We ran r2SCAN on calcium-ferrite-type CaCr<sub>2</sub>O<sub>4</sub> and found that its density ρ is 4.84 g cm⁻³, its energy above the lowest-energy combination of other phases is -68 meV per atom and its cohesive energy per atom is 5.64 eV per atom. Experiment gives it a density of 4.87 g/cm³ (β).
When Ti<sub>4</sub>NbIn<sub>3</sub> (I4/mmm, tetragonal) is calculated with r2SCAN, the density ρ is 7.05 g cm⁻³, the energy above the lowest-energy combination of other phases is 6 meV per atom and the density of states at the Fermi energy is 0.48 per eV per atom.
We ran r2SCAN on Ga2Si2O7 (P-1) and found that its density ρ is 4.22 g cm⁻³, its energy above the lowest-energy combination of other phases is 32 meV per atom and its cohesive energy per atom is 5.74 eV per atom.
When NaNb<sub>3</sub>O<sub>8</sub> (sodium triniobate) (Ibam, orthorhombic) is calculated with r2SCAN, the density ρ is 5.33 g cm⁻³, the energy above the lowest-energy combination of other phases is 13 meV per atom and the cohesive energy per atom is 6.43 eV per atom.